We ran PBEsol on r2SCAN+rVV10 geometries on a free-standing (011) slab of polar orthorhombic (Pca21) HfO2 with 8 cation layers (polar c axis, 1 O replaced with Cl (2 Cl per O) on each face of a 37 Å² surface cell) (remark: not checked against measurements) and found that its total energy of the corresponding bulk phase relative to the bulk m-phase (P21/c) is 60.0 meV per cation.
When a free-standing (110) slab of tetragonal (P42/nmc) ZrO2 with 6 cation layers (reference cell for hkl: 3.6 × 3.6 × 5.2 Å, adsorbate loading per face: 1 H2O per 26 Å²) is calculated with r2SCAN on r2SCAN+rVV10 geometries (remark: not checked against measurements), the total energy of the corresponding bulk phase relative to the bulk m-phase (P21/c) is 79.8 meV per cation.
We ran r2SCAN on r2SCAN+rVV10 geometries on a free-standing (111) slab of polar orthorhombic (Pca21) Hf0.5Zr0.5O2 with 2 cation layers (polarized along c, alternating planes of hafnium and zirconium, 4 oxygen per 45 Å² of each face exchanged for 2 fluorine apiece) (remark: not checked against measurements) and found that its total energy of the corresponding bulk phase relative to the bulk m-phase (P21/c) is 54.6 meV per cation.